Platinum diffusing by the vacancy mechanism in Mo3Al (Pm-3n) (substitutional on the Mo site, paired with V_Mo) was studied in optB86b-vdW on r2SCAN geometries (remark: the same calculation in r2SCAN missed its lab check; an upper bound), where its activation energy of diffusion at a fixed vacancy concentration equals 2.33 eV.
An O atom (bonded to 1 In, 1 Ga and 1 Zn at 1.88 to 2.16 Å) in In-Ga-Zn oxide (amorphous, 1:1:4 metal atomic ratio) (pristine, quenched model 6) was studied in r2SCAN with semicore states (remark: such values missed their lab check; a learned potential made the glass), where its quadrupole coupling C_Q of ¹⁷O equals 2.84 MHz.